{"compound": "single layer of NbOI₂-type NbOI₂", "system": "at -2% strain along the metal-oxygen chain axis with the other axis held, relaxed from a polar start", "method": "PBEsol", "remark": "the same calculation in r2SCAN+rVV10 missed its lab check; it has no polar well", "polar displacement of the metals along the metal-oxygen chain axis [Å]": 0.000}
{"compound": "an NbOI2-type monolayer of NbOBr2", "system": "at +1% biaxial strain, relaxed from a polar start", "method": "r²SCAN", "remark": "the same calculation in r2SCAN+rVV10 missed its lab check", "polar displacement of the metals along the metal-oxygen chain axis [Å]": 0.162}
{"compound": "ML NbOCl₂ (structure type: NbOI₂)", "system": "at +2% biaxial strain, relaxed from a polar start", "method": "r2SCAN+rVV10", "remark": "this method missed its lab check", "polar displacement of the metals along the metal-oxygen chain axis [Å]": 0.180}